{"formula": "potassium vanadyl phosphate (KVO(PO₄))", "sg": "Pna2₁, orthorhombic", "xc": "r²SCAN+U", "remark": "the magnetic order is undecided", "net magnetic moment [μB/atom]": 0.12}
{"formula": "As₂SeS", "sg": "P1, triclinic", "xc": "rev-vdW-DF2", "net magnetic moment [μB/atom]": 0.00}
{"formula": "K5NaS3", "sg": "Amm2", "xc": "HSEsol", "net magnetic moment [μB/atom]": 0.00}
{"formula": "Co5Pd", "sg": "P4/nmm", "xc": "r2SCAN meta-GGA", "remark": "the magnetic order is undecided", "net magnetic moment [μB/atom]": 1.67}
{"formula": "TaNF", "sg": "P2₁/c, monoclinic", "xc": "r2SCAN meta-GGA", "net magnetic moment [μB/atom]": 0.00}
{"formula": "Bi₂CdK", "sg": "I4/mmm, tetragonal", "xc": "r2SCAN meta-GGA", "net magnetic moment [μB/atom]": 0.00}
{"formula": "KCu2CrCl6", "sg": "R-3", "xc": "DFT (PBE)", "net magnetic moment [μB/atom]": 0.00}
{"formula": "glaserite-type V₂LuK₃O₈", "xc": "r2SCAN meta-GGA", "net magnetic moment [μB/atom]": 0.00}
{"formula": "ReNiLa₂O₆", "sg": "R3̄, rhombohedral", "xc": "r²SCAN+U+rVV10", "remark": "the magnetic order is undecided", "net magnetic moment [μB/atom]": 0.10}
{"formula": "BC₃", "sg": "R3̄m, rhombohedral", "xc": "r²SCAN+rVV10", "net magnetic moment [μB/atom]": 0.00}
{"formula": "TiNa₂N₂", "sg": "I4̄2d, tetragonal", "xc": "HSEsol", "net magnetic moment [μB/atom]": 0.00}
{"formula": "IrFeMn₆Ge", "sg": "Pmn2₁, orthorhombic", "xc": "r2SCAN meta-GGA", "net magnetic moment [μB/atom]": 0.00}
{"formula": "EuIn2", "sg": "P-3m1", "xc": "DFT (PBE)", "net magnetic moment [μB/atom]": 2.40}
{"formula": "SmPtGe", "sg": "Pnma", "xc": "DFT (PBE)", "remark": "4f moments left out", "net magnetic moment [μB/atom]": 0.00}
{"formula": "Si₂O₃Cl₂", "sg": "I2₁3, cubic", "xc": "r2SCAN meta-GGA", "net magnetic moment [μB/atom]": 0.00}
{"formula": "KZn₂BO₃Cl₂", "sg": "R32, rhombohedral", "xc": "r²SCAN+rVV10", "net magnetic moment [μB/atom]": 0.00}